1. Pt9Cu3B5 (space group P-62m): r2SCAN+SOC near-Fermi-level density of states (DOS, window half-width ≈ 0.4 eV) 0.271 states/eV per atom
2. ordered MgZn1.5Cd0.5Hf (space group Fmmm): PBEsol near-Fermi-level density of states (DOS, window half-width ≈ 0.4 eV) 0.398 states/eV per atom, energy of mixing ΔE_mix (reference states: MgHfZn2 and MgHfCd2, both in space group P4/mmm) 24.07 meV per atom
3. L21 TiCu2Al: HSE12s+SOC near-Fermi-level density of states (DOS, window half-width ≈ 0.4 eV) 0.327 states/eV per atom
4. Cu6ZnGa (space group P-6m2), neutral Cu vacancy (VCu) (site 2 of 2), 24-atom supercell: HSE06 near-Fermi-level density of states (DOS, window half-width ≈ 0.4 eV) 0.214 states/eV per atom
5. HfOsP (space group P31m): HSE06 near-Fermi-level density of states (DOS, window half-width ≈ 0.4 eV) 0.338 states/eV per atom
6. Ti10VSb5 (space group C2): LDA near-Fermi-level density of states (DOS, window half-width ≈ 0.4 eV) 1.053 states/eV per atom
7. Ca2Zn7Al (space group P-4m2), neutral Ca vacancy (VCa), 30-atom supercell: r2SCAN near-Fermi-level density of states (DOS, window half-width ≈ 0.4 eV) 0.470 states/eV per atom
8. Nb4ZnSi (space group P4/mcc), In at the Si position (InSi), 1-in-4 replacement: PBEsol near-Fermi-level density of states (DOS, window half-width ≈ 0.4 eV) 0.715 states/eV per atom